DFT results

Crystal; Case; Method; Remark; Oxygen-17 quadrupolar coupling C_Q [MHz]; Asymmetry parameter η of the electric field gradient tensor
am-InGaZnO₄; "O atom (bonded to 1 In, 2 Ga and 1 Zn; 3.45 Å from the defect) at an O vacancy holding two H (charge +2; as one H on metal and a hydroxyl; the missing O was bonded to 2 In, 1 Ga and 1 Zn; nearest metals Ga at 2.0 Å, In at 2.2 Å, Zn at 2.5 Å, In at 2.5 Å and Zn at 3.2 Å)"; r2SCAN meta-GGA; "such values missed their lab check; a learned potential made the glass"; -2.85; 0.57